DFT results

According to MACE-MPA-0 (machine-learned potential), In3GaAl3As7 (R3m) has a cell volume per atom of 26.0 Å3/atom.
At the PBE level, gray antimony (Sb) (uniaxial strain ∥ [0001]: +0.75%) shows a lowest zone-center optical phonon frequency (negative if imaginary) of 106.7 cm^-1.
According to r2SCAN, Hf2TiGeO8 (P2) (uniaxial strain ∥ [001]: -1.5%) has an a-axis lattice constant of 5.430 Å, a lattice constant b of 5.468 Å, a cell length c of 5.605 Å, a mass density of 6.809 g cm⁻³, a mean distance to the closest neighbouring atom of 1.930 Å and a shortest center-to-vertex distance in the Hf coordination polyhedron of 2.032 Å.
At the PBE+D3(BJ) level, YNbSe4 (P-6m2) shows a cell volume per atom of 23.8 Å3/atom.
According to LDA, ScYAl2O6 (P-3m1) has a hole eff. mass (directional harmonic avg.) of 1.106 m_0.
According to PBEsol, CsYAl8 (C2/m) has an electronic density of states near the Fermi level (within about 0.2 eV) of 0.256 states/eV per atom.
According to PBEsol, Na4SeSO8 (F222) (uniaxial strain ∥ [100]: -2.4%) has an electron effective mass m* of 0.66 m_0.
According to SevenNet-0 (machine-learned potential), WMo2 (Fmmm) (remark: without LO-TO splitting) has a highest phonon wavenumber at q = 0 (without LO–TO splitting) of 179 cm^-1.
At the PBE level, RuGe (P63/mmc) shows an E_form of 0.25 eV/atom.
According to LDA, Ta5NbN3 (Cm) (+2% biaxial strain parallel to (001)) has an electronic density of states near the Fermi level (within about 0.2 eV) of 0.362 states/eV per atom.
According to PET-OMat-S+D3(BJ) (machine-learned potential), LiSrTiH6 (F-43m) (uniaxial strain ∥ [111]: -2%) has a cell volume per atom of 11.9 Å3/atom.
At the PET-MAD-S 1.6 (machine-learned potential) level, Al7P6As (Cm) (remark: without LO-TO splitting) shows a highest phonon wavenumber at q = 0 (without LO–TO splitting) of 443 cm^-1.
At the PBEsol+D3(BJ) level, CuSb2GaS5 (P3m1) shows an electronic density of states near the Fermi level (within about 0.2 eV) of 0.178 states/eV per atom.
At the mBJ level, sinoite (disilicon dinitride oxide) (biaxially strained by +2.4% in the (010) plane, cell otherwise fixed) shows a hole eff. mass (directional harmonic avg.) of 2.304 m_0.
According to PET-OMat-S (machine-learned potential), ruthenium (+0.5% biaxial strain parallel to (0001)) has a strain energy per atom of 1.360 meV per atom and a direction-averaged in-plane stress σ_ip (positive for tension) of 3.124 GPa.
At the PBE level, HfNbSi4 (F222) shows an electronic density of states near the Fermi level (within about 0.2 eV) of 0.227 states/eV per atom.